tetragonal TaCoAl₅ (P4/mmm), substitutional Pd impurity at the Co site (Pd_Co), 1 in 4
functional: DFT (r2SCAN)
lattice parameter a: 4.080 angstrom
lattice constant c: 6.497 angstrom
avg. dopant–NN distance (8 neighbors): 2.501 angstrom
change in average atomic volume: 2.026 %

tetragonal Ca₂MgInO (P4/mmm)
functional: hybrid DFT (HSE06)
remark: doubtful: it includes the strain energy of another functional's geometry
enthalpy of mixing ΔH_mix from the Pm3̄m end members Ca₃InO and Mg₃InO: -15.73 meV atom⁻¹

triclinic CoPd₂Ge₅Sb₃ (P1)
functional: hybrid DFT (HSE06)
remark: doubtful: it includes the strain energy of another functional's geometry
formation enthalpy: -0.02 eV per atom

tetragonal Pd₂AuCu₃ (P4/mmm), (110) surface, 4.3 Å film
functional: EAM (force field)
E_surf: 1.39 J m⁻²

orthorhombic Zr₅Rh₂Pt (Fmmm), substitutional Fe impurity at the Rh site (Fe_Rh), 1 in 8
functional: DFT-PBEsol
substitution energy E_sub: 0.95 eV

tetragonal FeCo₄Ni₄ (I4/mmm)
functional: HISS
calculated E_gap: 0.00 eV

trigonal Bi₂Sb₄S₂Te₇ (P3m1)
functional: r2SCAN+D3(BJ)
lattice parameter a: 4.232 angstrom
lattice constant c: 30.38 angstrom

CaMg2PBi (P3m1)
functional: DFT-PBEsol
incompressibility: 47 GPa

BaSr3CaZn (I4/mmm)
functional: r2SCAN+SOC
volume: 46.1 Å3/atom

monoclinic SnSiGe₂ (Pm), neutral antisite Ge on the Sn sublattice (Ge_Sn) (next to 3 Ge and 1 Sn), 32-atom cell, from the pure elements
functional: DFT-PBEsol
formation energy E_f: -0.10 eV

monoclinic Cu₇Al₃ (C2/m), (110) surface, 3.6 Å film
functional: hybrid DFT (HSE06)
remark: doubtful: the cells may differ in a second way, such as a distortion that only some of them made, so their differences needn't come from the stated change
WF: 4.34 eV

tetragonal IrCo₄Al₅ (P4/mmm), (101) surface, 11.2 Å film
functional: HSE12s
remark: doubtful
WF: 4.12 eV

beta-MoGe2 (I4/mmm)
functional: DFT-PBEsol
density of states N(E) averaged over approximately E_F ± 0.4 eV: 0.253 states/eV per atom

tetragonal PtNi₃ (I4/mmm), (100) surface, 7.2 Å film
functional: SevenNet-l3i5 (machine-learned potential)
E_surf: 2.23 J m⁻²

orthorhombic BaTeSe (Imm2), (100) surface, 8.7 Å film
functional: r2SCAN+SOC
remark: doubtful
WF: 4.47 eV

Cs2MoOCl5 (I4mm), (100) surface, 3.6 Å film
functional: DFT (LDA)
largest atomic spin magnetic moment: 0.788 μB

Ra2AsI (R-3m), neutral I interstitial, 28-atom cell
functional: DFT-PBEsol
total magnetization of the cell: 1 μB

orthorhombic HfCoSi (Pnma)
functional: DFT (r2SCAN)
formation enthalpy: -0.80 eV per atom

orthorhombic MgYAl₄ (Immm), (100) surface, 4.5 Å film
functional: hybrid DFT (HSE06)
WF: 4.15 eV

monoclinic InAl₄As₃Sb₂ (Cm), (010) surface, 8.4 Å film
functional: hybrid DFT (HSE06)
ionization potential (IP): 5.54 eV

rhombohedral Sc₂In₂S (R3̄m), (112̄0) surface, 8.7 Å film
functional: EV93
density of states N(E) averaged over approximately E_F ± 0.2 eV: 0.731 states/eV per atom

tetragonal Ta₃NbV₂C₆ (P4mm), neutral C-site vacancy (v_C) (next to 1 Nb and 5 Ta), 48-atom cell
functional: SCAN+rVV10
density of states N(E) averaged over approximately E_F ± 0.4 eV: 0.435 states/eV per atom

monoclinic SnGe₇Te₄ (Cm)
functional: SCAN+rVV10
formation enthalpy: 0.04 eV per atom

RbCaSb, (100)-oriented film, about 11 Å thick, with Sr for the outermost Ca
functional: hybrid DFT (HSE06)
conduction band minimum below the vacuum level: 1.82 eV